## yttrium disulfide (P21/c)
DFT-r2SCAN results
net spin moment: 0.00 μ_B/atom